TmHf3B8 [#191]; DFT-r2SCAN (remark: 4f moments left out); magnetic moment 0.00 μB per atom
MgBeSe2(101) surface [#122]; DFT-r2SCAN; surface energy 0.65 J/m²
Na2In2Bi2Sb5As [#6]; DFT-r2SCAN; lattice thermal conductivity in its best direction at 300 K by the Boltzmann equation in r2SCAN 1.68 W/(m K)
NiSi2 [Fm-3m]; DFT-r2SCAN; resistivity at 300 K of a square wire 8 nm wide in r2SCAN 23.1 μΩ cm
Ca2Ga2O5 [#61]; AMSET (on r²SCAN's bands); mobility of electrons in the photodiode 54.3 cm²/(V s); mobility of holes in the photodiode 1.2 cm²/(V s)
SrCuTeF [#129], element: Te; harmonic phonons in HSE06 (as a correction to r²SCAN's); root-mean-square displacement of Te along one axis at 0 K by HSE06 0.0404 Å; root-mean-square displacement of Te along one axis at 298 K by HSE06 0.111 Å
Zr2Si [#140]; r²SCAN with the coupling to phonons; Sommerfeld coefficient γ in r2SCAN, with any correction for spin-orbit coupling 3.77 mJ/(mol K²)
rutile TiO2 [#136]; DFT-r2SCAN; shear modulus 121 GPa; Young's modulus 309 GPa; vs expt.: shear modulus 111.5 GPa (polycrystal, 298 K, density 4250 kg/m3, read from graph), Young's modulus 283 GPa (rutile, ceramic)
FeTeO3 [#62]; r²SCAN+U; volume 12.6 Å³ per atom
TiTaVO6 [#109]; r²SCAN+U; energy above competing phases 6 meV/atom
TiReC2 [#194]; DFT-PBEsol; density 10.96 g/cm³; energy above competing phases 175 meV/atom; states at Fermi level 0.66 per eV per atom
RuTe2 [#58], temperature: 300, grain: 50; Boltzmann equation in PET-MAD, on a structure that the potential relaxed and DFT didn't; mean lattice thermal conductivity at 300 K by the Boltzmann equation in a learned potential 19.16 W/(m K); lattice thermal conductivity in its best direction at 300 K by the Boltzmann equation in a learned potential 21.75 W/(m K); lattice thermal conductivity in its worst direction at 300 K by the Boltzmann equation in a learned potential 17.74 W/(m K); ratio of the best direction's lattice thermal conductivity to the worst's at 300 K by the Boltzmann equation in a learned potential 1.23; mean lattice thermal conductivity with one isotope of each element at 300 K by the Boltzmann equation in a learned potential 21.37 W/(m K); mean width of the phonons, as a share of their frequency, at 300 K by the Boltzmann equation in a learned potential 0.28 %
Sc5As4Te(010) surface [#71]; DFT-r2SCAN; surface energy 0.59 J/m²
Cu5Ta3O10 [#12]; Meep, on r²SCAN+U with the gap of HSE06; wire-grid extinction ratio at 193 nm 28.2 dB; wire-grid transmittance at 193 nm 28 %
NaCu2 [#227]; DFT-r2SCAN; ratio of the second-greatest to the greatest of the three principal plasma energies 1; share of sunlight that a flat surface absorbs 28 %; transmittance of daylight through a film 10 nm thick 37 %; plasmonic quality −ε1/ε2 at 633 nm 0.90; reflectance at 633 nm 68 %; contrast of the reflectance between polarisations at 633 nm 0 points
ThS [P63/mmc], (10-11) surface; DFT-r2SCAN; surface energy 1.11 J/m²